Calculated properties

PBEsol (partly with r²SCAN force constants) gives w-aluminum nitride a maximum phonon frequency of 26.8 THz, a slow S-wave velocity VS2 averaged over propagation directions of 5.82 km/s, a speed of sound of the fast TA branch averaged over all directions of 6.08 km/s and a compressional wave speed averaged over propagation directions of 10.6 km/s.